Simulation summary

At the r2SCAN level, a Ga atom (bonded to 5 O; 3.81 Å from the defect) at an O vacancy (charge +2; the missing O was bonded to 3 Ga; nearest metals Ga at 1.8 Å, Ga at 2.3 Å, Ga at 2.4 Å, Ga at 2.5 Å and In at 3.5 Å) in indium gallium oxide (amorphous, 1 In per 5 Ga) (remark: such values missed their lab check; a learned potential made the glass) shows a ⁷¹Ga C_Q of 10.1 MHz and an EFG asymmetry parameter η of 0.60.
At the rev-vdW-DF2 level, the band of the antisymmetric deformation of CH3 bonded to O (2 modes per cell) at the reacting site before the step OMe* + H* → MeOH (earlier: MeOH dissociates at a bond to H) on clean Rh(111) surface (1.0 nm² supercell) (remark: such values missed their lab check in r2SCAN+rVV10) shows an intensity-weighted band centre (harmonic) of 1419 cm-1.